First-principles data

[r2SCANh] Li6Cu4Be5Sn4SiS20 in I-4: calculated density = 3.31 g/cm³, formation energy ΔEcp relative to the most competing phases = 7 meV per atom
[r2SCAN meta-GGA] tetragonal Na₂YIr₄Si₄ (sodium yttrium iridium silicide) in I4/mmm, no. 139, face: (0 0 1): area fraction of {001} facets in the Wulff shape = 69 %
[r2SCAN meta-GGA] monoclinic Cs₄KTiWO₃F₉ (001) surface in Pm, no. 6: E_surf = 0.26 J/m²
[r2SCAN+rVV10] orthorhombic K₆Li₃Al₃Sb₂As₄ in Ibam, no. 72: enthalpy of formation = -0.74 eV/atom
[r2SCAN meta-GGA] InGaN2 in Pmc21, (110) surface: E_surf = 1.52 J/m²
[r2SCAN+rVV10] trigonal CaAs₂O₆ in P3̄1m, no. 162: interband spacing to the next-higher band at the electron band edge = 1.70 eV, smallest energy separation to the next band among states near the valence band maximum = 0.02 eV, effective hole mass mh* along the direction of smallest mass = 3.51 m_0, largest principal effective mass of holes = 8.12 m_0, splitting between the spin-up and spin-down valence band maxima = 0.00 eV, energy separation to the next band at the valence band maximum = 0.22 eV
[r2SCAN meta-GGA] triclinic intermetallic Ta₉Zn₂ (001) surface in P1̄, no. 2: E_surf = 1.09 J/m²
[DFT (PBEsol)] monoclinic Pt₆Al₃Ge₂Si (302̄) surface in P2₁, no. 4: E_surf = 1.44 J/m²
[r2SCAN meta-GGA] cubic TiNb₃Co₄Ge₄ (titanium niobium cobalt germanide) in P4̄3m, no. 215: atomic volume = 15.1 A^3/atom
[the study of a defect in HSE06 (with r2SCAN+rVV10's lattice and size correction)] AlTe in C2/m, Sb on Te's site: donor ionisation energy EC − ED calculated with HSE06 = 2.16 eV, acceptor transition level of the defect above the valence band maximum (HSE06) = 0.60 eV, HSE06 depth of the defect's deepest level from the nearer band edge = 0.60 eV
[r2SCAN+U+rVV10] In2Ti5O11 in P21/m: atomic volume = 16.3 A^3/atom
[HSE06+D3] tetragonal LiCuCdGeS₄ in I4̄, no. 82: calculated energy gap = 2.65 eV
[r2SCAN+rVV10] monoclinic CsY₃Ga₂Te₄ (cesium yttrium gallium telluride) in P2/m, no. 10, (001)-oriented surface, another termination: E_surf = 0.31 J/m²
[r2SCAN+rVV10] monoclinic Hg₃Cd₈MoTe₈Se₄ (101) surface in Cm, no. 8 (remark: perhaps lowered by a distortion): E_surf = 0.37 J/m²
[r2SCAN meta-GGA] orthorhombic intermetallic LaNi₂Al₃ in Cmcm, no. 63: calculated density = 5.54 g/cm³, formation energy ΔEcp relative to the most competing phases = -22 meV per atom, cohesive energy of the solid = 4.66 eV/atom, electronic DOS g(EF) = 0.42 per eV per atom
[r2SCAN meta-GGA] tetragonal LiCa₂ZnN (lithium calcium zinc nitride) in P4/mmm, no. 123: incompressibility = 49 GPa